First-principles data

V4O5F7 [P1] was studied in r2SCAN+U, where its free path beyond which half of the heat is carried at 300 K by the Boltzmann equation in r2SCAN+U equals 19.5 nm and its share of the heat-carrying phonons' scattering that is by four-phonon collisions at 300 K by the Boltzmann equation in r2SCAN+U equals 6.7 %.
Within r2SCAN+U, inverse spinel diiron nickel tetraoxide [Imma] is found to have a free path beyond which half of the heat is carried at 300 K by the Boltzmann equation in r2SCAN+U of 175.5 nm and a share of the heat-carrying phonons' scattering that is by four-phonon collisions at 300 K by the Boltzmann equation in r2SCAN+U of 3.7 %.